Computed values

HfRuGa2 (P21/m) | r²SCAN | electrons per atom (filled shells, Hf 5d): 2.9 | band centre from the Fermi level (filled shells, Hf 5d): -2.81 eV | electrons per atom (filled shells, Ru 4d): 7.4 | band centre from the Fermi level (filled shells, Ru 4d): -2.58 eV | electrons per atom (filled shells, Ga 4s): 1.0 | band centre from the Fermi level (filled shells, Ga 4s): -7.43 eV
La2CoGe3 (Fmmm) | r²SCAN | electrons per atom (filled shells, La 5d): 2.1 | band centre from the Fermi level (filled shells, La 5d): -2.30 eV | electrons per atom (filled shells, La 4f): 0.2 | band centre from the Fermi level (filled shells, La 4f): -1.59 eV | electrons per atom (filled shells, Co 3d): 7.8 | band centre from the Fermi level (filled shells, Co 3d): -1.95 eV
C10H6Cl4CuF2N2 (P-1) | r²SCAN+rVV10 | electrons per atom (filled shells, H 1s): 0.7 | band centre from the valence band top (filled shells, H 1s): -6.49 eV | electrons per atom (filled shells, Cl 3p): 5.3 | band centre from the valence band top (filled shells, Cl 3p): -2.42 eV | electrons per atom (filled shells, F 2p): 5.2 | band centre from the valence band top (filled shells, F 2p): -6.43 eV
CaHf(AsO4)2 (C2/m) | r²SCAN | electrons per atom (filled shells, O 2p): 5.0 | band centre from the valence band top (filled shells, O 2p): -2.55 eV
La2WO4(TeO3)2 (C2/c) | r²SCAN | electrons per atom (filled shells, Te 5s): 1.3 | band centre from the valence band top (filled shells, Te 5s): -7.88 eV | electrons per atom (filled shells, Te 5p): 1.9 | band centre from the valence band top (filled shells, Te 5p): -4.00 eV | electrons per atom (filled shells, O 2p): 4.9 | band centre from the valence band top (filled shells, O 2p): -2.35 eV
scheelite-type AgIO4 | r²SCAN | electrons per atom (filled shells, Ag 4d): 9.9 | band centre from the valence band top (filled shells, Ag 4d): -0.84 eV | electrons per atom (filled shells, I 5p): 1.6 | band centre from the valence band top (filled shells, I 5p): -6.35 eV | electrons per atom (filled shells, O 2p): 4.9 | band centre from the valence band top (filled shells, O 2p): -3.32 eV
AcAg2O4 (C2/c) | r²SCAN | electrons per atom (filled shells, Ag 4d): 9.2 | band centre from the valence band top (filled shells, Ag 4d): -4.35 eV | electrons per atom (filled shells, Ac 6d): 1.0 | band centre from the valence band top (filled shells, Ac 6d): -3.45 eV | electrons per atom (filled shells, Ac 5f): 0.4 | band centre from the valence band top (filled shells, Ac 5f): -2.98 eV
CuPO3F (P-1) | r²SCAN | electrons per atom (filled shells, F 2p): 5.5 | band centre from the valence band top (filled shells, F 2p): -5.54 eV
C16H18O2S (P2_1) | r²SCAN+rVV10 | electrons per atom (filled shells, S 3p): 4.1 | band centre from the valence band top (filled shells, S 3p): -2.19 eV
Y2ScZnO (P4/mmm) | r²SCAN | electrons per atom (filled shells, Y 4d): 2.3 | band centre from the Fermi level (filled shells, Y 4d): -1.79 eV | electrons per atom (filled shells, Sc 3d): 1.8 | band centre from the Fermi level (filled shells, Sc 3d): -1.60 eV | electrons per atom (filled shells, Zn 3d): 9.9 | band centre from the Fermi level (filled shells, Zn 3d): -6.76 eV
La6BiS4 (Cmcm) | r²SCAN+rVV10 | electrons per atom (filled shells, La 5d): 2.1 | band centre from the Fermi level (filled shells, La 5d): -2.70 eV | electrons per atom (filled shells, La 4f): 0.2 | band centre from the Fermi level (filled shells, La 4f): -2.24 eV | electrons per atom (filled shells, Bi 6s): 1.6 | band centre from the Fermi level (filled shells, Bi 6s): -10.97 eV
La2Ag4Ga3Sn (P-4m2) | r²SCAN | electrons per atom (filled shells, Sn 5p): 2.8 | band centre from the Fermi level (filled shells, Sn 5p): -2.99 eV
Sr3AgGa2 (Cmmm) | r²SCAN | electrons per atom (filled shells, Ag 4d): 9.9 | band centre from the Fermi level (filled shells, Ag 4d): -4.87 eV | electrons per atom (filled shells, Ga 4s): 1.7 | band centre from the Fermi level (filled shells, Ga 4s): -5.73 eV | electrons per atom (filled shells, Ga 4p): 2.7 | band centre from the Fermi level (filled shells, Ga 4p): -1.16 eV
C15H16N2O3 (P-1) | r²SCAN+rVV10 | electrons per atom (filled shells, N 2p): 4.1 | band centre from the valence band top (filled shells, N 2p): -5.67 eV
Ba2Ir3AuSn4 (P-4m2) | r²SCAN | electrons per atom (filled shells, Sn 5s): 1.5 | band centre from the Fermi level (filled shells, Sn 5s): -7.65 eV | electrons per atom (filled shells, Sn 5p): 2.8 | band centre from the Fermi level (filled shells, Sn 5p): -3.15 eV
Co4CuGa11 (P2/m) | r²SCAN | electrons per atom (filled shells, Ga 4p): 2.1 | band centre from the Fermi level (filled shells, Ga 4p): -4.30 eV
La2Mg5Zn12 (R-3m) | r²SCAN | electrons per atom (filled shells, La 5d): 3.2 | band centre from the Fermi level (filled shells, La 5d): -1.80 eV | electrons per atom (filled shells, La 4f): 0.2 | band centre from the Fermi level (filled shells, La 4f): -1.27 eV | electrons per atom (filled shells, Zn 3d): 10 | band centre from the Fermi level (filled shells, Zn 3d): -7.47 eV
Rh2InAs (P2_1/c) | r²SCAN | electrons per atom (filled shells, As 4s): 1.6 | band centre from the Fermi level (filled shells, As 4s): -12.14 eV | electrons per atom (filled shells, As 4p): 3.3 | band centre from the Fermi level (filled shells, As 4p): -4.72 eV
BiOs2O6 (C2/c) | r²SCAN | electrons per atom (filled shells, Bi 6s): 1.7 | band centre from the Fermi level (filled shells, Bi 6s): -9.72 eV | electrons per atom (filled shells, Bi 6p): 1.3 | band centre from the Fermi level (filled shells, Bi 6p): -5.14 eV | electrons per atom (filled shells, Os 5d): 5.5 | band centre from the Fermi level (filled shells, Os 5d): -4.69 eV
Sr2In3Sn (Cm) | r²SCAN | electrons per atom (filled shells, Sn 5p): 3.2 | band centre from the Fermi level (filled shells, Sn 5p): -2.49 eV
NbRhGa (P-6m2) | r²SCAN | electrons per atom (filled shells, Ga 4p): 2.3 | band centre from the Fermi level (filled shells, Ga 4p): -3.24 eV
Sr2CoPdAs4 (Amm2) | r²SCAN | electrons per atom (filled shells, As 4p): 3.9 | band centre from the Fermi level (filled shells, As 4p): -3.35 eV
Ag2CuSnS4 (I-4) | r²SCAN | electrons per atom (filled shells, Ag 4d): 9.8 | band centre from the Fermi level (filled shells, Ag 4d): -3.35 eV | electrons per atom (filled shells, Cu 3d): 9.6 | band centre from the Fermi level (filled shells, Cu 3d): -2.05 eV | electrons per atom (filled shells, Sn 5s): 1.2 | band centre from the Fermi level (filled shells, Sn 5s): -8.60 eV
AgPdIrF6 (P4_2nm) | r²SCAN | electrons per atom (filled shells, Ag 4d): 9.9 | band centre from the valence band top (filled shells, Ag 4d): -1.36 eV | electrons per atom (filled shells, Pd 4d): 8.4 | band centre from the valence band top (filled shells, Pd 4d): -2.53 eV | electrons per atom (filled shells, Ir 5d): 6.9 | band centre from the valence band top (filled shells, Ir 5d): -2.06 eV
ZrTaCo (Fddd) | r²SCAN | electrons per atom (filled shells, Zr 4d): 3.2 | band centre from the Fermi level (filled shells, Zr 4d): -2.03 eV | electrons per atom (filled shells, Ta 5d): 4.0 | band centre from the Fermi level (filled shells, Ta 5d): -1.96 eV | electrons per atom (filled shells, Co 3d): 7.9 | band centre from the Fermi level (filled shells, Co 3d): -2.03 eV
Ba2PrPaO6 (P2_1/c) | r²SCAN | electrons per atom (filled shells, Ba 5p): 5.9 | band centre from the valence band top (filled shells, Ba 5p): -10.78 eV | electrons per atom (filled shells, Pr 5d): 1.3 | band centre from the valence band top (filled shells, Pr 5d): -2.05 eV | electrons per atom (filled shells, Pa 6d): 1.7 | band centre from the valence band top (filled shells, Pa 6d): -2.45 eV
Rb4AgI5 (I4) | r²SCAN+rVV10 | electrons per atom (filled shells, Rb 4p): 6.0 | band centre from the valence band top (filled shells, Rb 4p): -9.96 eV | electrons per atom (filled shells, Ag 4d): 10 | band centre from the valence band top (filled shells, Ag 4d): -2.08 eV | electrons per atom (filled shells, I 5p): 5.7 | band centre from the valence band top (filled shells, I 5p): -1.08 eV
Ti6InGa (P-6m2) | r²SCAN | electrons per atom (filled shells, Ti 3d): 2.9 | band centre from the Fermi level (filled shells, Ti 3d): -1.17 eV | electrons per atom (filled shells, In 5s): 1.2 | band centre from the Fermi level (filled shells, In 5s): -6.41 eV | electrons per atom (filled shells, In 5p): 2.7 | band centre from the Fermi level (filled shells, In 5p): -2.49 eV
FeNi7 (Fm-3m) | r²SCAN | electrons per atom (filled shells, Fe 3d): 6.6 | band centre from the Fermi level (filled shells, Fe 3d): -3.67 eV | electrons per atom (filled shells, Ni 3d): 8.8 | band centre from the Fermi level (filled shells, Ni 3d): -2.40 eV
BaCoGe (P4/nmm) | r²SCAN+rVV10 | electrons per atom (filled shells, Ge 4p): 3.6 | band centre from the Fermi level (filled shells, Ge 4p): -2.63 eV
La2Ni2Sn (C2/c) | r²SCAN | electrons per atom (filled shells, Sn 5s): 1.3 | band centre from the Fermi level (filled shells, Sn 5s): -7.76 eV | electrons per atom (filled shells, Sn 5p): 2.9 | band centre from the Fermi level (filled shells, Sn 5p): -2.50 eV
RbZn2(SeO3)2(OH) (P-1) | r²SCAN | electrons per atom (filled shells, Se 4p): 2.1 | band centre from the valence band top (filled shells, Se 4p): -4.63 eV | electrons per atom (filled shells, O 2p): 5.1 | band centre from the valence band top (filled shells, O 2p): -2.59 eV